{"formula": "wurtzite GaN", "sg": "P6_3mc, hexagonal", "case": "gallium-site iron next to the nitrogen self-interstitial, charge -1, spin 3/2, about Cs symmetry, nucleus: Ga with 4 N at 1.91 to 1.98 Å, 3.24 Å from the atom with the most spin, mean of 2 alike", "xc": "HSE06 hybrid DFT", "remark": "the isotropic part lacks core polarization", "gallium-69 hyperfine parameter along the principal axis of weakest coupling [MHz]": 5.66, "middle principal value of A(⁶⁹Ga) by magnitude [MHz]": 6.78, "largest-magnitude principal value of the ⁶⁹Ga hyperfine tensor [MHz]": 8.36}